Calculated properties

[r²SCAN] IrRhLa2As2O2 in P-4m2, tetragonal: unscreened free-carrier plasma energy ħω_p = 3.15 eV, minimum principal-axis bare plasma energy ħω_p,min = 0.50 eV, lowest plasmon frequency = 14.60 eV, solar absorptance α_s (opaque) = 63 %, visible light transmittance of a 10 nm film = 42 %, hyperbolic bandwidth = 0.47 eV
[r²SCAN] LaAu6Ga4 in P-6m2: unscreened free-carrier plasma energy ħω_p = 5.02 eV, minimum principal-axis bare plasma energy ħω_p,min = 4.76 eV, lowest plasmon frequency = 11.90 eV, negative of the ratio of the real to the imaginary part of the permittivity at 633 nm = 0.56, solar absorptance α_s (opaque) = 33 %, visible light transmittance of a 10 nm film = 25 %
[r²SCAN] YCo2Ga2B in P4/mmm: unscreened free-carrier plasma energy ħω_p = 3.73 eV, minimum principal-axis bare plasma energy ħω_p,min = 3.02 eV, lowest plasmon frequency = 15.63 eV, solar absorptance α_s (opaque) = 50 %, visible light transmittance of a 10 nm film = 37 %, hyperbolic bandwidth = 0.00 eV
[r²SCAN] Ga3Rh4Mn in R-3m, rhombohedral: unscreened free-carrier plasma energy ħω_p = 4.21 eV, minimum principal-axis bare plasma energy ħω_p,min = 3.87 eV, lowest plasmon frequency = 19.56 eV, solar absorptance α_s (opaque) = 48 %, visible light transmittance of a 10 nm film = 25 %, hyperbolic bandwidth = 0.00 eV
[r²SCAN] Ni2Zr3Sc2 in C2/m, monoclinic: unscreened free-carrier plasma energy ħω_p = 2.62 eV, minimum principal-axis bare plasma energy ħω_p,min = 2.10 eV, lowest plasmon frequency = 15.35 eV, negative of the ratio of the real to the imaginary part of the permittivity at 633 nm = 0.09, solar absorptance α_s (opaque) = 41 %, visible light transmittance of a 10 nm film = 22 %
[r²SCAN] Mg6Ga5 in C2/m: unscreened free-carrier plasma energy ħω_p = 5.94 eV, minimum principal-axis bare plasma energy ħω_p,min = 5.29 eV, lowest plasmon frequency = 12.68 eV, negative of the ratio of the real to the imaginary part of the permittivity at 633 nm = 0.91, solar absorptance α_s (opaque) = 20 %, visible light transmittance of a 10 nm film = 13 %
[r²SCAN] Zn4Cu4Ni in I4/mmm, tetragonal: unscreened free-carrier plasma energy ħω_p = 8.12 eV, minimum principal-axis bare plasma energy ħω_p,min = 7.94 eV, lowest plasmon frequency = 12.56 eV, negative of the ratio of the real to the imaginary part of the permittivity at 633 nm = 1.1, solar absorptance α_s (opaque) = 24 %, visible light transmittance of a 10 nm film = 35 %
[r²SCAN+U] ZrCr2SbO8 in Cmmm, orthorhombic: unscreened free-carrier plasma energy ħω_p = 1.30 eV, minimum principal-axis bare plasma energy ħω_p,min = 1.00 eV, lowest plasmon frequency = 0.82 eV, above-plasmon transparency window width = 3.17 eV, solar absorptance α_s (opaque) = 85 %, visible light transmittance of a 10 nm film = 94 %
[r²SCAN] BaCu4Sb2 in R-3m: unscreened free-carrier plasma energy ħω_p = 3.51 eV, minimum principal-axis bare plasma energy ħω_p,min = 2.97 eV, lowest plasmon frequency = 12.15 eV, solar absorptance α_s (opaque) = 55 %, visible light transmittance of a 10 nm film = 27 %, hyperbolic bandwidth = 0.00 eV
[r²SCAN] HfMg6Y in Cmmm, orthorhombic: unscreened free-carrier plasma energy ħω_p = 3.50 eV, minimum principal-axis bare plasma energy ħω_p,min = 3.13 eV, lowest plasmon frequency = 11.89 eV, negative of the ratio of the real to the imaginary part of the permittivity at 633 nm = 0.20, solar absorptance α_s (opaque) = 39 %, visible light transmittance of a 10 nm film = 26 %
[r²SCAN] CdAuCe in P-62m, hexagonal: unscreened free-carrier plasma energy ħω_p = 3.42 eV, minimum principal-axis bare plasma energy ħω_p,min = 3.08 eV, negative of the ratio of the real to the imaginary part of the permittivity at 633 nm = 0.34, solar absorptance α_s (opaque) = 41 %, visible light transmittance of a 10 nm film = 31 %, interband ε_2 averaged over 800–2500 nm = 33
[r²SCAN] LiRu2B2 in P4/mbm: unscreened free-carrier plasma energy ħω_p = 3.67 eV, minimum principal-axis bare plasma energy ħω_p,min = 3.56 eV, solar absorptance α_s (opaque) = 48 %, visible light transmittance of a 10 nm film = 23 %, hyperbolic bandwidth = 0.00 eV, interband ε_2 averaged over 800–2500 nm = 22
[r²SCAN] Pa2KCs2O7 in I4/mmm, tetragonal: unscreened free-carrier plasma energy ħω_p = 1.45 eV, minimum principal-axis bare plasma energy ħω_p,min = 0.62 eV, lowest plasmon frequency = 0.98 eV, above-plasmon transparency window width = 3.36 eV, solar absorptance α_s (opaque) = 85 %, visible light transmittance of a 10 nm film = 92 %
[r²SCAN] Al4PtSc5 in P4/mmm, tetragonal: unscreened free-carrier plasma energy ħω_p = 3.28 eV, minimum principal-axis bare plasma energy ħω_p,min = 2.42 eV, lowest plasmon frequency = 14.15 eV, negative of the ratio of the real to the imaginary part of the permittivity at 633 nm = 0.09, solar absorptance α_s (opaque) = 43 %, visible light transmittance of a 10 nm film = 20 %
[r²SCAN] Be6Ir5Li in Immm, orthorhombic: unscreened free-carrier plasma energy ħω_p = 5.54 eV, minimum principal-axis bare plasma energy ħω_p,min = 4.71 eV, negative of the ratio of the real to the imaginary part of the permittivity at 633 nm = 0.04, solar absorptance α_s (opaque) = 39 %, visible light transmittance of a 10 nm film = 27 %, hyperbolic bandwidth = 0.00 eV
[r²SCAN] SrLa7 in Fm-3m: unscreened free-carrier plasma energy ħω_p = 2.72 eV, lowest plasmon frequency = 7.35 eV, negative of the ratio of the real to the imaginary part of the permittivity at 633 nm = 0.65, solar absorptance α_s (opaque) = 28 %, visible light transmittance of a 10 nm film = 24 %, interband ε_2 averaged over 800–2500 nm = 53
[r²SCAN] Ir2Zn3Sn2 in P63/mmc: unscreened free-carrier plasma energy ħω_p = 5.42 eV, minimum principal-axis bare plasma energy ħω_p,min = 4.15 eV, lowest plasmon frequency = 16.35 eV, negative of the ratio of the real to the imaginary part of the permittivity at 633 nm = 0.08, solar absorptance α_s (opaque) = 38 %, visible light transmittance of a 10 nm film = 36 %
[r²SCAN+rVV10] ZrGdSb in I4/mmm, tetragonal: unscreened free-carrier plasma energy ħω_p = 3.44 eV, minimum principal-axis bare plasma energy ħω_p,min = 2.17 eV, lowest plasmon frequency = 15.98 eV, solar absorptance α_s (opaque) = 50 %, visible light transmittance of a 10 nm film = 35 %, hyperbolic bandwidth = 0.00 eV
[r²SCAN] Ni4LaSi in Cmmm, orthorhombic: unscreened free-carrier plasma energy ħω_p = 3.89 eV, minimum principal-axis bare plasma energy ħω_p,min = 3.29 eV, lowest plasmon frequency = 15.04 eV, negative of the ratio of the real to the imaginary part of the permittivity at 633 nm = 0.38, solar absorptance α_s (opaque) = 36 %, visible light transmittance of a 10 nm film = 27 %
[r²SCAN] Pt7InAs2 in I4/mmm: unscreened free-carrier plasma energy ħω_p = 4.79 eV, minimum principal-axis bare plasma energy ħω_p,min = 4.62 eV, lowest plasmon frequency = 18.51 eV, negative of the ratio of the real to the imaginary part of the permittivity at 633 nm = 0.14, solar absorptance α_s (opaque) = 38 %, visible light transmittance of a 10 nm film = 21 %
[r²SCAN] PdYSr2O6 in Fm-3m, cubic: unscreened free-carrier plasma energy ħω_p = 1.79 eV, lowest plasmon frequency = 0.84 eV, above-plasmon transparency window width = 0.45 eV, solar absorptance α_s (opaque) = 82 %, visible light transmittance of a 10 nm film = 93 %, interband ε_2 averaged over 800–2500 nm = 0.74
[r²SCAN] Ag2Mg3Ca2 in C2/m, monoclinic: unscreened free-carrier plasma energy ħω_p = 5.08 eV, minimum principal-axis bare plasma energy ħω_p,min = 4.26 eV, lowest plasmon frequency = 9.02 eV, negative of the ratio of the real to the imaginary part of the permittivity at 633 nm = 1.4, solar absorptance α_s (opaque) = 21 %, visible light transmittance of a 10 nm film = 39 %
[r²SCAN] GaCu3Y3 in C2/m, monoclinic: unscreened free-carrier plasma energy ħω_p = 2.87 eV, minimum principal-axis bare plasma energy ħω_p,min = 2.15 eV, lowest plasmon frequency = 13.11 eV, negative of the ratio of the real to the imaginary part of the permittivity at 633 nm = 0.66, solar absorptance α_s (opaque) = 38 %, visible light transmittance of a 10 nm film = 40 %
[r²SCAN] NiZr2Si2 in C2/m, monoclinic: unscreened free-carrier plasma energy ħω_p = 2.83 eV, minimum principal-axis bare plasma energy ħω_p,min = 2.60 eV, lowest plasmon frequency = 18.35 eV, solar absorptance α_s (opaque) = 48 %, visible light transmittance of a 10 nm film = 26 %, hyperbolic bandwidth = 0.00 eV
[r²SCAN] Ca2PdPt3Ga4 in P-4m2: unscreened free-carrier plasma energy ħω_p = 4.18 eV, minimum principal-axis bare plasma energy ħω_p,min = 3.53 eV, lowest plasmon frequency = 13.77 eV, negative of the ratio of the real to the imaginary part of the permittivity at 633 nm = 0.95, solar absorptance α_s (opaque) = 31 %, visible light transmittance of a 10 nm film = 33 %
[r²SCAN] Cd2Yb3Li in P-3m1, trigonal: unscreened free-carrier plasma energy ħω_p = 3.48 eV, lowest plasmon frequency = 6.83 eV, negative of the ratio of the real to the imaginary part of the permittivity at 633 nm = 0.93, solar absorptance α_s (opaque) = 34 %, visible light transmittance of a 10 nm film = 46 %, hyperbolic bandwidth = 0.00 eV
[r²SCAN] SnIn2Ag in P4/mmm, tetragonal: unscreened free-carrier plasma energy ħω_p = 8.53 eV, minimum principal-axis bare plasma energy ħω_p,min = 7.82 eV, lowest plasmon frequency = 11.81 eV, negative of the ratio of the real to the imaginary part of the permittivity at 633 nm = 2.3, solar absorptance α_s (opaque) = 12 %, visible light transmittance of a 10 nm film = 15 %
[r²SCAN] Mo8WNb3 in Immm, orthorhombic: unscreened free-carrier plasma energy ħω_p = 6.97 eV, minimum principal-axis bare plasma energy ħω_p,min = 6.76 eV, lowest plasmon frequency = 11.01 eV, negative of the ratio of the real to the imaginary part of the permittivity at 633 nm = 0.06, solar absorptance α_s (opaque) = 34 %, visible light transmittance of a 10 nm film = 16 %
[r²SCAN] PdSiSb in P2_1/c, monoclinic: unscreened free-carrier plasma energy ħω_p = 1.62 eV, minimum principal-axis bare plasma energy ħω_p,min = 1.54 eV, lowest plasmon frequency = 17.95 eV, solar absorptance α_s (opaque) = 43 %, visible light transmittance of a 10 nm film = 12 %, hyperbolic bandwidth = 0.00 eV
[r²SCAN] Y3IrO in Cmcm: unscreened free-carrier plasma energy ħω_p = 2.40 eV, minimum principal-axis bare plasma energy ħω_p,min = 1.35 eV, lowest plasmon frequency = 5.71 eV, solar absorptance α_s (opaque) = 51 %, visible light transmittance of a 10 nm film = 38 %, hyperbolic bandwidth = 0.00 eV
[r²SCAN] Mg3La4 in I4/mmm, tetragonal: unscreened free-carrier plasma energy ħω_p = 4.27 eV, minimum principal-axis bare plasma energy ħω_p,min = 3.71 eV, lowest plasmon frequency = 10.45 eV, negative of the ratio of the real to the imaginary part of the permittivity at 633 nm = 0.67, solar absorptance α_s (opaque) = 30 %, visible light transmittance of a 10 nm film = 24 %
[r²SCAN] SnY2S in R3m, rhombohedral: unscreened free-carrier plasma energy ħω_p = 4.04 eV, minimum principal-axis bare plasma energy ħω_p,min = 3.06 eV, lowest plasmon frequency = 15.13 eV, negative of the ratio of the real to the imaginary part of the permittivity at 633 nm = 0.08, solar absorptance α_s (opaque) = 45 %, visible light transmittance of a 10 nm film = 30 %